Calculations on the H_i defect in LaYSiO4Te in Pbcm, #57 with r2SCAN, against HSE06's band edges yield a position of the defect's donor level below E_CBM of 1.85 eV, an E_A − E_V of 1.12 eV, a depth ΔE of the deepest defect level from the closer of E_c and E_v of 1.12 eV and a defect formation energy of interstitial hydrogen in the +1 charge state for E_F at the top of the valence band of 0.99 eV. With r2SCAN, against HSE06's band edges, we obtain for F on O's site in calcite-type AlBO3 in R-3c a position of the defect's donor level below E_CBM of 1.54 eV, an E_A − E_V of 6.85 eV and an energy depth of the deepest F-related level of 1.54 eV. Calculations on the Se_Br defect in lead bromide in Pca21, #29 with r2SCAN, against HSE06's band edges yield a position of the defect's donor level below E_CBM of 2.35 eV, a dopant acceptor ionization energy E_A − E_V of 1.10 eV and a depth ΔE of the deepest defect level from the closer of E_c and E_v of 1.10 eV. Calculations on the H_i defect in Mg31Zn8RuO40 (magnesium zinc ruthenium oxide) in P4/mmm, #123 with r2SCAN, against HSE06's band edges yield a position of the defect's donor level below E_CBM of 1.04 eV, an E_A − E_V of 1.84 eV, a depth ΔE of the deepest defect level from the closer of E_c and E_v of 1.04 eV and a defect formation energy of interstitial hydrogen in the +1 charge state for E_F at the top of the valence band of 1.80 eV. With r2SCAN+rVV10, against HSE06's band edges, we obtain for the P_S defect in LuSI in Pmmn, #59 (remark: relaxed again to a c axis 11% shorter than its try's) a position of the defect's donor level below E_CBM of 2.86 eV, an E_A − E_V of 1.10 eV, a depth ΔE of the deepest defect level from the closer of E_c and E_v of 1.10 eV, a peak position of the acceptor luminescence band of 1.78 eV and a classical capture barrier of 1.48 eV. Calculations on interstitial F in Ba2AlNbO6 in R-3m with r2SCAN, against HSE06's band edges yield a position of the defect's donor level below E_CBM of 2.22 eV, a depth ΔE of the deepest defect level from the closer of E_c and E_v of 2.00 eV and an E_A − E_V of 2.00 eV. With r2SCAN+rVV10, against HSE06's band edges, we obtain for the H_i defect in ordered La2Te1.5S1.5 in Pmc21, #26 a position of the defect's donor level below E_CBM of 0.33 eV, an E_A − E_V of 0.41 eV, a depth ΔE of the deepest defect level from the closer of E_c and E_v of 0.33 eV and a defect formation energy of interstitial hydrogen in the +1 charge state for E_F at the top of the valence band of 0.67 eV. With r2SCAN, against HSE06's band edges, we obtain for the H_i defect in Ba2AcZr3AsO8 in P4mm, #99 a position of the defect's donor level below E_CBM of 0.25 eV, a depth ΔE of the deepest defect level from the closer of E_c and E_v of 0.25 eV, an E_A − E_V of 1.35 eV and a defect formation energy of interstitial hydrogen in the +1 charge state for E_F at the top of the valence band of -0.24 eV. With r2SCAN, against HSE06's band edges, we obtain for interstitial H in AgAl5S8 in P4332 a position of the defect's donor level below E_CBM of 1.05 eV, an E_A − E_V of 1.14 eV, a depth ΔE of the deepest defect level from the closer of E_c and E_v of 1.05 eV and a defect formation energy of interstitial hydrogen in the +1 charge state for E_F at the top of the valence band of 0.45 eV. With r2SCAN, against HSE06's band edges, we obtain for the Ca_Tm defect in Tm3YS6 (thulium yttrium sulfide) in R3, #146 (remark: 4f levels left out) a position of the defect's donor level below E_CBM of 3.00 eV, a dopant acceptor ionization energy E_A − E_V of 0.47 eV and a depth ΔE of the deepest defect level from the closer of E_c and E_v of 0.47 eV. Calculations on interstitial H in Cu2HgAl2Te5 in C222 with r2SCAN+rVV10, against HSE06's band edges yield a position of the defect's donor level below E_CBM of 1.05 eV, an E_A − E_V of 0.51 eV, a depth ΔE of the deepest defect level from the closer of E_c and E_v of 0.51 eV and a defect formation energy of interstitial hydrogen in the +1 charge state for E_F at the top of the valence band of 1.25 eV. With r2SCAN, against HSE06's band edges, we obtain for the H_i defect in Cu3Cd2Zn2Al3Te8Se2 in P1, #1 a position of the defect's donor level below E_CBM of 1.22 eV, a depth ΔE of the deepest defect level from the closer of E_c and E_v of 0.73 eV, an E_A − E_V of 0.73 eV and a defect formation energy of interstitial hydrogen in the +1 charge state for E_F at the top of the valence band of 0.97 eV. With r2SCAN, against HSE06's band edges, we obtain for the H_i defect in AgCuBeSiTe4 in I-4, #82 a position of the defect's donor level below E_CBM of 0.79 eV, an E_A − E_V of 0.53 eV, a depth ΔE of the deepest defect level from the closer of E_c and E_v of 0.53 eV and a defect formation energy of interstitial hydrogen in the +1 charge state for E_F at the top of the valence band of 1.29 eV. With r2SCAN, against HSE06's band edges, we obtain for the K_i defect in Bi3Ga5O12 (bismuth gallium oxide) in Ia-3d, #230 a position of the defect's donor level below E_CBM of 0.96 eV, a depth ΔE of the deepest defect level from the closer of E_c and E_v of 0.96 eV and an E_A − E_V of 3.45 eV. With r2SCAN, against HSE06's band edges, we obtain for the Co_i defect in Al3SiCN3 in Cmc21, #36 a position of the defect's donor level below E_CBM of 1.79 eV, an E_A − E_V of 3.34 eV and a depth ΔE of the deepest defect level from the closer of E_c and E_v of 1.79 eV. Calculations on interstitial H in Li3TeF in Pm-3m with r2SCAN+rVV10, against HSE06's band edges yield a position of the defect's donor level below E_CBM of 2.07 eV, an E_A − E_V of 1.53 eV, a depth ΔE of the deepest defect level from the closer of E_c and E_v of 1.53 eV and a defect formation energy of interstitial hydrogen in the +1 charge state for E_F at the top of the valence band of 1.14 eV. Calculations on the H_i defect in copper thiophosphate in Pmn21, #31 with r2SCAN+rVV10, against HSE06's band edges yield a position of the defect's donor level below E_CBM of 1.26 eV, an E_A − E_V of 0.97 eV and a depth ΔE of the deepest defect level from the closer of E_c and E_v of 0.97 eV. With r2SCAN+rVV10, against HSE06's band edges, we obtain for the H_i defect in Ga2AlSe3 (gallium aluminum selenide) in P-3c1, #165 a position of the defect's donor level below E_CBM of 1.14 eV, an E_A − E_V of 0.83 eV, a depth ΔE of the deepest defect level from the closer of E_c and E_v of 0.83 eV and a defect formation energy of interstitial hydrogen in the +1 charge state for E_F at the top of the valence band of 0.76 eV. With r2SCAN, against HSE06's band edges, we obtain for the P_S defect in Mg2CdZnS4 (magnesium cadmium zinc sulfide) in Pmn21, #31 a position of the defect's donor level below E_CBM of 2.81 eV, an E_A − E_V of 1.48 eV, a depth ΔE of the deepest defect level from the closer of E_c and E_v of 1.48 eV, a peak position of the acceptor luminescence band of 1.47 eV and a classical capture barrier of 0.91 eV. Calculations on the H_i defect in BeAl2SbAsTe in P3m1, #156 with r2SCAN+rVV10, against HSE06's band edges yield a position of the defect's donor level below E_CBM of 1.16 eV and a defect formation energy of interstitial hydrogen in the +1 charge state for E_F at the top of the valence band of 1.64 eV. Calculations on the F_i defect in magnesium metasilicate ilmenite with r2SCAN, against HSE06's band edges yield a position of the defect's donor level below E_CBM of 5.31 eV, an E_A − E_V of 2.83 eV and a depth ΔE of the deepest defect level from the closer of E_c and E_v of 2.83 eV. Calculations on the H_i defect in Cu2InAlTe4 (copper indium aluminum telluride) in I-42m, #121 with r2SCAN, against HSE06's band edges yield a position of the defect's donor level below E_CBM of 0.54 eV, an E_A − E_V of 0.62 eV, a depth ΔE of the deepest defect level from the closer of E_c and E_v of 0.54 eV and a defect formation energy of interstitial hydrogen in the +1 charge state for E_F at the top of the valence band of 1.28 eV. Calculations on interstitial Au in HfSiO4 in I41/amd with r2SCAN, against HSE06's band edges yield a position of the defect's donor level below E_CBM of 2.69 eV, an E_A − E_V of 4.55 eV and a depth ΔE of the deepest defect level from the closer of E_c and E_v of 2.69 eV. Calculations on the H_i defect in CdBe3Te4 (cadmium beryllium telluride) in I-42m, #121 with r2SCAN+rVV10, against HSE06's band edges yield a position of the defect's donor level below E_CBM of 2.03 eV, an E_A − E_V of 0.71 eV, a depth ΔE of the deepest defect level from the closer of E_c and E_v of 0.71 eV and a defect formation energy of interstitial hydrogen in the +1 charge state for E_F at the top of the valence band of 1.41 eV.